PBEsol gives Ba$_{\mathrm{La}}$ in rhombohedral MgLa$_{2}$SnO$_{6}$ (R$\bar{3}$, No. 148) (1 out of 6) (remark: doubtful: the moment doesn't fit the electron count, so bands are partly filled on this k-mesh) a net spin moment of the cell of 0.793 μB and a largest spin moment on one atom of 0.110 μB.